Computed values

| Compound | Space group | System | experiment | Theory | Remark | Result |
|---|---|---|---|---|---|---|
| a-Na2Si2O5 | - | reaction Na-O + H2O → Na-OH + H-O of one molecule with one Na-O bond, at one 2.2 Å bond picked for a low transition state and for a low product, with the attacked Na bonded to 3 O, and the leaving O to 1 Si and 2 Na at angles of 87° and 145° to the bond | - | r2SCAN+rVV10 | a learned potential made the glass; other bonds change too | zero-point correction to the energy of the molecule beside the bond before it reacts (relative to the free gas and the empty glass) 0.08 eV |
| α-cristobalite SiO2(101) with 4.9 single silanols per nm² | - | C atom (in C9H17N2O3Zr; bonded to 2 H, N and O) of the adsorbed product of the step O-Zr(C5H5)(NMe2)2* + O3 → O-Zr(C5H5)(NMe2)(NMeCH2-OOOH)* (earlier: ZrCp(NMe2)3 binds at O-H and loses NMe2 as HNMe2), coverage 0.61 per nm² | - | HSE06 ΔSCF on r2SCAN+rVV10 geometries | not checked against measurements; the product may have lower forms | core-level C 1s binding-energy shift (relative to C bonded to 3 H and N in gaseous ZrCp(NMe2)3) 1.90 eV |
| fcc Al(111) with one adsorbed Al atom per cell | - | surface area per cell: 111 Å² | - | PBEsol + Boltzmann transport | the same calculation in r2SCAN missed its lab check | diffuseness 1 - p of electron scattering (share of drift momentum lost, 0 if specular) 0.555; added resistivity times thickness per surface of a thick film 4.95 μΩ cm nm; diffuse-scattering cross-section per defect 7.2 Å²; rise in resistivity times thickness over the clean surface's, scaled to one defect per nm² 0.64 μΩ cm nm |
| amorphous InGaZnO_x (In/Ga/Zn molar ratio 1/3/2) | - | Ga atom (bonded to 4 O; 3.82 Å from the defect) at an O vacancy holding two H (charge +2; as one H on metal and a hydroxyl; the missing O was bonded to 1 In, 1 Ga and 2 Zn; nearest metals Ga at 1.7 Å, Zn at 2.1 Å, Zn at 2.3 Å, In at 2.8 Å and Ga at 3.5 Å) | - | r2SCAN meta-GGA | not checked against measurements; a learned potential made the glass; without the cell's charged background, about 0.2 eV higher per unit of positive charge; with the core hole its sign may differ | initial-state Ga 1s binding-energy shift (relative to its element's mean in the defect-free film) 0.00 eV; initial-state Ga 1s binding-energy shift (relative to the same atom without the defect) 0.00 eV |
| reaction AlH(Me-amd)* → Al(Me-amd)* + H* on Ru(0001) | - | Me-amd: N,N'-dimethylacetamidinate | - | harmonic transition-state theory on RPBE//rev-vdW-DF2 | - | log10 of the forward rate constant in s⁻¹ (200 °C) -1.3; log10 of the forward rate constant in s⁻¹ (300 °C) 0.6; log10 of the forward rate constant in s⁻¹ (400 °C) 2.0 |
| SiO2 on 4H-SiC(11-20) | - | Si atom (bonded to 1 O at 1.65 Å and 3 C at 1.84 to 1.89 Å; 1.9 Å from the defect's centre; 0.8 Å into the 4H-SiC from the interface) at a C dangling bond (backed by three Si) (charge 0; spin moment 1 μB; 0.9 Å into the 4H-SiC from the interface) in a stack | - | HSE06 ΔSCF | atoms' shifts narrowly missed their lab check; one small model of the interface; the mean of any spin-split line; the frozen core made Si's shifts 12% too large in test molecules | core-level Si 2p binding-energy shift (relative to the same atom without the defect) -0.03 eV |
| gas-phase dissociation LaCl3(SMe2) → LaCl2(SMe2) + Cl | - | - | - | PBE0-D3(BJ)//ωB97X-D3(BJ) | not checked against measurements | bond dissociation energy at 0 K 5.52 eV |
| substitutional F at the O site in low-density amorphous InGaZnO4 (ρ = 4.75 g/cm³) | - | on the oxygen site formerly bound to gallium at 1.88 Å, zinc at 2.01 Å and indium at 2.26 and 2.45 Å | - | DD-PBE0 | a learned potential made the glass; not checked against measurements; one site in one model | reaction energy of filling the O vacancy (negative if favourable) (from ½F2, charge 0 when empty and +1 when filled, Fermi level at the conduction band minimum) -4.19 eV; reaction energy of filling the O vacancy (negative if favourable) (from ½F2, charge +2 when empty and +1 when filled, Fermi level at the conduction band minimum) -5.59 eV |
| gaseous MoO2(OH)⁻ | - | anion of: hydroxodioxomolybdenum | - | ωB97M-V//ωB97X-D3(BJ) | - | ground-state spin multiplicity 1 |
| process e⁻ + GaCl(NH2)2 → GaCl(NH2) + NH2⁻ (dissociative attachment, gas phase) | - | - | - | B2GP-PLYP-D3(BJ)//ωB97X-D3(BJ) | not checked against measurements | thermochemical threshold energy at 0 K 3.11 eV |
| gaseous Mg(guan)2 | - | guan: N,N'-diisopropyl-2-dimethylamidoguanidinato | - | PBE0-D3(BJ) | - | Mg-N distance (centre to ligand) 2.049 Å; intrinsic atomic orbital charge on the central Mg 1.57 e; Bader charge on the central Mg 1.71 e |
| amorphous Ta2O5 with 4.7 OH per nm² | - | reaction O-H* + AlMe3 → O-AlMe2* + CH4 (first ligand exchange), 1.27 nm² cell | - | r2SCAN+rVV10 | one patch of a glass that a learned potential made | H-C distance at the transition state (a bond that the reaction forms) 1.46 Å; Al-O distance at the transition state (a bond that the reaction forms) 1.84 Å; O-H distance at the transition state (a bond that the reaction breaks) 1.17 Å; Al-C distance at the transition state (a bond that the reaction breaks) 2.14 Å; lower bound on the transition state's imaginary frequency 796 cm-1 |
| HfZrO4 | Pc | interstitial H, polar orthorhombic phase, Hf and Zr in alternate (001) planes, charge +1, C1 symmetry, local vibrational mode: the highest of 3, mainly a stretch of O-H | - | PBEsol at r2SCAN's lattice | - | harmonic wavenumber 3357 cm-1 |
| monoclinic HfO2(010) between TiN(001) electrodes | - | Hf atom (bonded to 5 O at 1.96 to 2.29 Å, 1 H at 2.07 Å and 1 N at 2.29 Å; bonded to the added H; 2.5 Å into the monoclinic HfO2(010) from the electrode's outer plane) at interstitial H (1.7 Å into the monoclinic HfO2(010) from the electrode's outer plane) in a stack | - | PBEsol ΔSCF on r2SCAN geometries | atoms' shifts narrowly missed their lab check; one small model of the interface; the stack has a lower, rebuilt form; includes a wider rearrangement of the stack; atoms move off their sites; a final state screened by an electron from the metal, up to 1 eV under the poorly screened one; the oxide's binding energies are probably too high | difference of the Hf 4f binding energy from that of gaseous HfF4 (the solid's counted from the Fermi level, and the gas's from the vacuum level) -8.43 eV |
| Sr3Al2Si2 | #71 | r2SCAN-relaxed structure, a < b < c | - | GGA-PBEsol | - | ballistic conductance per area (across the (001) plane) 0.0600 ×10¹⁵ S/m²; ballistic conductance per area (across the (100) plane) 0.262 ×10¹⁵ S/m²; ballistic conductance per area (across the (010) plane) 0.186 ×10¹⁵ S/m²; ballistic conductance per area (across the (110) plane) 0.246 ×10¹⁵ S/m²; ballistic conductance per area (across the (101) plane) 0.257 ×10¹⁵ S/m²; ballistic conductance per area (across the (011) plane) 0.182 ×10¹⁵ S/m² |
| amorphous Al2O3 with 7.2 × 10¹⁴ F atoms/cm² | - | etch step HCl(g) → Cl (on 1 Al) + H (on 1 O) (HCl splitting its H-Cl bond, starting over Al and O), periodic slab with a lateral area of 1.11 nm² | - | r2SCAN+rVV10 | one patch of a glass that a learned potential made; the surface is metastable, as it has a lower form | highest occupied level of the slab (before the step, relative to vacuum) -8.39 eV; lowest unoccupied level of the slab (before the step, relative to vacuum) -3.91 eV; change in the cell's outward dipole (at the transition state, from the surface before the step) -0.02 e Å |
| clean TiN(100) surface | - | ordered monolayer of the carboxylic acid C13H10O2 (R-COOH → RCOO* + ½ H2, R = biphenyl-4-yl), 3.74 molecules/nm², 1 per cell | - | rev-vdW-DF2 | this kind of calculation missed its lab check; such changes were mostly too negative | change in work function on coating -0.15 eV |
| CHC(CF3)O* + O* → CC(CF3)O* + OH* on Rh(211) | - | - | - | r2SCAN+rVV10//rev-vdW-DF2 | not checked against measurements; the slab's lower magnetic state isn't used | reaction energy (each species adsorbed separately) -0.90 eV |
| the Σ19 (331)[1-10] symmetric tilt grain boundary in CsCl-type RuAl | - | - | - | GGA-PBEsol | not checked against measurements | grain boundary energy 1.682 J/m² |
| AlN | - | V(Al) center, charge 0, spin 3/2, about C3v symmetry, nucleus: N with 3 Al at 1.86 Å, 3.36 Å from the atom with the most spin | - | DD-PBE0 on HSE06 geometries | - | isotropic ¹⁴N hyperfine coupling a 9.92 MHz; axial ¹⁴N hyperfine coupling b (A∥ = a + 2b) 8.56 MHz; quadrupole coupling eQVzz/h of ¹⁴N 3.59 MHz; net spin on the atom (in its Voronoi cell) 0.548 electrons |
| NiSi | Pnma | (100) surface, outer planes as cut: Ni/Ni/Si/Si at depths of 0.0/0.1/1.0/1.7 Å, axes: 5.2 × 3.4 × 5.6 Å | NiSi (Pnma): work function = 4.82 eV | r2SCAN+rVV10//rev-vdW-DF2 | not checked against measurements | work function 4.83 eV |
| combined attack of HF and H3O⁺ on a Si(OH)F2-OSiH3 cluster representing SiO2 with Si–O bond rupture in aqueous medium | - | microsolvated by 3 additional H2O, c(preassociated etchant) = 1 mol/L, associative path | - | PBE0-D3(BJ)/SMD//B3LYP-D4 | this method missed its lab check; the change with temperature is unreliable | log10 of the Eyring rate per bond in s⁻¹ (80 °C, 1 mol/L of preassociated etchant) 3.6 |
| the gas-phase protolysis TaI5 + N2H4 → Ta(NH2NH)I4 + HI | - | - | - | r2SCAN-D4//ωB97X-D3(BJ) | the same calculation in ωB97M-V missed its lab check on activation energies | transition-state enthalpy at 298 K (relative to the separated reactants, singlet path, step 2 of 2) -64.0 kJ/mol |
| polar orthorhombic HfO2 whose cation sites are 3.12% Y and 3.12% Sc, with 1.56% of the O sites vacant to compensate | - | zero pressure, single Hf30YScO63 SQS realization, uniform (no nucleation or domain walls) switching through the tetragonal phase | - | DFT-LDA | not checked against measurements | switching barrier 58.8 meV per formula unit; energy of the reversed state relative to the start, with the dopants left in place 9.2 meV per formula unit; spontaneous polarization (half the charge switched along c) 52.6 μC/cm² |